BLYP predicts that vanadium replacing Ru in ruthenium diboride (space group Pmmn) (1 of 8 replaced) has a mean density of states in a window of roughly ±0.4 eV centred on EF of 0.211 states/eV per atom.
DFT-PBEsol predicts that As replacing Zn (As_Zn) (site 1 of 8) in zinc sulfide (space group P3m1) (1 of 24 replaced) has a total spin magnetic moment of the cell of 1 μB and a maximum local spin moment of 0.317 μB.
HSEsol gives PtPd4Cu4(001) (space group I4/mmm) (t_film = 5.6 Å) an electron work function of 5.03 eV.
SG4 gives titanium monosulfide (space group P-6m2) a mean density of states in a window of roughly ±0.4 eV centred on EF of 0.337 states/eV per atom.